At the HSE12s level, a strontium titanium oxide(010) slab (#11) (d_slab = 5.8 Å) shows an electron affinity (EA) of 1.24 eV. Experiment gives SrTiO3 (Pm-3m) an electron affinity of 3.9 eV.
At the DFT-HSE06 level, a Hf₄NiGe₄(110) slab (#12) (d_slab = 6.9 Å) (remark: doubtful: it includes the strain energy of another functional's geometry) shows a specific surface energy of 2.21 J m⁻².
At the DFT-PBEsol level, trimanganese silicide (#59) (remark: doubtful) shows an a of 4.082 Å, a b lattice parameter of 5.029 Å, a unit-cell parameter c of 4.244 Å, a crystal density of 7.353 g/cm³, a mean nearest-neighbor separation of 2.421 Å and a shortest nearest-neighbor distance of 2.413 Å. Experimentally, Mn3Si (β) has a density of 6.6 g/cm³ (high-temperature form).
At the DFT-r2SCAN level, a Sr₂MgRhO₆(100) slab (#87) (d_slab = 5.5 Å) (remark: not the ground state) shows a highest spin moment of any atom of 1.050 μB.
According to DFT-PBEsol, a SrMgPdGe₂(100) slab (#119) (d_slab = 8.6 Å) (remark: doubtful) has a density of states within about 0.2 eV of the Fermi energy of 0.475 states/eV per atom.
At the PET-OMat-S (machine-learned potential) level, the (101) surface of Ta3Mo2Fe (P4/mmm) (9.0 Å film) shows a specific surface energy of 2.88 J m⁻².
According to WC, a HfTi₂V₂N₅(110) slab (#139) (d_slab = 8.5 Å) has a density of states within about 0.2 eV of the Fermi energy of 0.562 states/eV per atom.
According to DFT-HSE06, a P-for-Se substitution (P_{Se}) (next to 4 Hg) in BeHg₄Se₅ (#82) (with 20% phosphorus) has a computed largest energy gap near the Fermi level of 0.641 eV and a computed occupied-unoccupied gap of 0.000 eV.
At the vdW-DF2 level, Nb₂MoGe₂ (#127) shows a density of states within about 0.4 eV of the Fermi energy of 0.745 states/eV per atom.
At the DFT-HSE06 level, a V₂MoO₆(100) slab (#136) (d_slab = 4.7 Å) shows an ionization potential (IP) of 5.76 eV.
At the DFT-r2SCAN level, a hexagonal palladium monotelluride(101̄0) slab (d_slab = 7.2 Å) shows a density of states within about 0.2 eV of the Fermi energy of 0.497 states/eV per atom.
At the DFT (LDA) level, Cs2SnCl4Br2 (I4/mmm) (remark: doubtful: it includes the strain energy of another functional's geometry) shows an E_f of -1.74 eV/atom.
At the r2SCAN+D3(BJ)-ATM level, As substituting for O (4-fold site) in MgVO3 (Cmcm) (1 in 18) shows a net spin magnetic moment per cell of 5 μB and a highest spin moment of any atom of 0.789 μB.
At the r2SCAN-L level, Ca₂Pt₇GaP₃ (#119) shows a density of states within about 0.4 eV of the Fermi energy of 0.342 states/eV per atom.
At the optB88-vdW level, Ta2Nb4Si5 (C2/c) shows a density of states within about 0.4 eV of the Fermi energy of 0.514 states/eV per atom.
At the DFT-PBEsol level, a neutral Pd antisite on the Pt site (Pd_{Pt}) in MgPtPdAu (#47) (supercell of 32 atoms) shows a density of states within about 0.4 eV of the Fermi energy of 0.612 states/eV per atom.